Q: What does LDA give for a sheet of ZnRe2O8 in P-3m1 (2 layers)?
A: The VBM depth below vacuum is 9.09 eV.

Task: estimate the vdW-DF2 result for the (112̄0) facet of BaBr₆Ca₂ in P3̄1m (14.7 Å thick film).
Answer: VBM depth below vacuum 7.22 eV

Task: estimate the HSE06 result for a freestanding sheet of F₂O₆P₂Zr.
Answer: VBM depth below vacuum 9.17 eV

Q: What does r²SCAN give for the (100) surface of NaAgF2 in C2/m (5.4 Å film)?
A: The VBM depth below vacuum is 5.98 eV.

Q: What does HSE06 give for the (100) surface of Cs2RbI3 in Immm (5.3 Å film)?
A: The VBM depth below vacuum is 6.03 eV.

Task: estimate the HSE06 result for the (100) surface of Cd2ZnSeTe2 in I-4m2 (11.0 Å film).
Answer: VBM depth below vacuum 5.77 eV

Task: estimate the HSEsol result for the (101̄0) facet of F₆MgZn₂ in P3̄1m (17.7 Å thick film).
Answer: VBM depth below vacuum 9.29 eV

Task: estimate the PBEsol result for the (100) facet of Br₂HTl in I4/mcm (3.7 Å thick film).
Answer: VBM depth below vacuum 6.36 eV

Task: estimate the MS-PBEl result for the (010) facet of CdHgMgS₃ in Imm2 (8.2 Å thick film).
Answer: VBM depth below vacuum 5.81 eV

Task: estimate the r2SCAN+D3(BJ)-ATM result for the (010) surface of YHOS in P21/m (5.8 Å film).
Answer: VBM depth below vacuum 4.99 eV

Q: What does BEEF-vdW give for the (100) facet of ordered Cd₀.₂Hg₀.₈S₀.₄Se₀.₆ in Imm2 (8.5 Å thick film)?
A: The VBM depth below vacuum is 5.74 eV.

Task: estimate the LAK result for a freestanding sheet of InS₃Si.
Answer: VBM depth below vacuum 6.43 eV

Task: estimate the r2SCAN+rVV10 result for a freestanding sheet of BrH₂Lu.
Answer: VBM depth below vacuum 4.92 eV

Task: estimate the PBEsol result for the (100) facet of ramsdellite O₂Ti in Pnma (9.4 Å thick film).
Answer: VBM depth below vacuum 8.03 eV
In the lab, O2Ti (phase not stated) shows an ionisation energy of 7.3 eV.

Task: estimate the SCAN result for the (010) surface of LaPbO2Cl in P21/m (8.2 Å film).
Answer: VBM depth below vacuum 5.28 eV

Task: estimate the MGGAC result for a freestanding sheet of ordered Hf₀.₅Zr₀.₅S₁.₅Se₀.₅ in C2/m (1L nanosheet) (remark: doubtful).
Answer: VBM depth below vacuum 6.85 eV